Calculated properties

According to r2SCAN, a Ge dangling bond (backed by three Ge) with added H near the interface of Al2O3 on Ge(001) (0.3 Å into the Ge from interface 1, the upper (001) face of Ge against Al2O3) (remark: one site in one model; includes a wider rearrangement of the stack; a lower structure may be missing; not checked against measurements) has an E_bind (EF at Ge VBM, relative to interstitial H at 6.8 Å depth in Ge, positive = bound) of 0.62 eV, an energy gained on trapping H from an interstitial site 6.8 Å deep in the Ge with EF at Ge midgap of 0.88 eV and a binding energy Eb vs. H_i located 6.8 Å into the Ge (EF at the Ge CBM, positive = bound) of 0.96 eV.